1. Cu at the Σ11 (113)[1-10] symmetric tilt grain boundary in bcc Mo, most stable site, one solute atom per 0.99 nm²: r2SCAN nearest Mo neighbor distance of the Cu solute 2.49 angstrom, q_Bader of the Cu solute -0.65 e, Voronoi volume VV of solute Cu 14.3 Å3